| formula | symmetry | case | method | remark | result |
|---|---|---|---|---|---|
| Ca5Ag2Cd | Fmmm, orthorhombic | magnesium on the silver site, 1 in 8 | optB88-vdW | - | density of states within about 0.4 eV of the Fermi energy 0.764 states/eV per atom |
| wolframite-type MgMoO4 | P2/c | Sn substituting for Mg, 1 in 4 | HSE06 | - | substitution energy 4.66 eV |
| Ca2Cu3Ga2 | C2/m, monoclinic | zinc on the gallium site, 1 in 8 | r2SCAN | - | unit-cell parameter a 10.73 Å; lattice constant b 4.021 Å; c-axis lattice parameter 6.926 Å; doped-site bond distance d_avg, averaged over the 5 nearest neighbours 2.484 Å; relative change in mean atomic volume -0.131 % |
| PtPd6Cu | Fm-3m, cubic | neutral copper monovacancy, 32-atom cell | r2SCAN | - | density of states within about 0.4 eV of the Fermi energy 1.322 states/eV per atom |
| Mg2PtGaO6 | R3, rhombohedral | neutral oxygen monovacancy (site 1 of 2), 40-atom cell | optB88-vdW | - | density of states within about 0.4 eV of the Fermi energy 0.394 states/eV per atom |
| Al2SnO5 | Cmcm | neutral O vacancy (next to 2 Al and 1 Sn), 48-atom cell | DD-PBE0 | - | computed maximum bandgap in the neighbourhood of the Fermi energy 5.218 eV; computed E_LUMO − E_HOMO 5.218 eV |
| Ru2CuAl3 | Cmmm, orthorhombic | (010) face, 12.5 Å film | vdW-DF-cx | doubtful: it includes the strain energy of another functional's geometry | γ_surf 2.43 J/m2 |
| Mn2GeBr6 | C2/m, monoclinic | - | rVV10 | - | mean atomic volume 28.0 Å³ per atom |
| Ba3SeTe2 | P-3m1, trigonal | - | r2SCAN | - | computed band gap 2.02 eV |
| Zr2InC | R-3m | neutral In vacancy, 52-atom cell | PBEsol | - | density of states within about 0.4 eV of the Fermi energy 0.393 states/eV per atom |
| BaTeS3 | Pnma, orthorhombic | lead on the barium site, 1 in 8 | AM05 | - | computed maximum bandgap in the neighbourhood of the Fermi energy 1.816 eV; computed E_LUMO − E_HOMO 1.816 eV |
| ordered Pb3SnSe1.5Te2.5 | Amm2, orthorhombic | neutral selenium antisite on the lead site (next to 5 Se and 1 Te), 32-atom cell | r2SCAN | - | average outward breathing displacement of the defect's nearest neighbours 0.118 Å; largest atomic shift in the host crystal 0.198 Å |